InMgKS$_{3}$ in Cmcm was studied in vdW-DF3-opt2, where its volume equals 25 Å³ per atom.

Within DFT (r2SCAN), MgCu$_{2}$S$_{3}$ in Cc is found to have a volume of 19 Å³ per atom.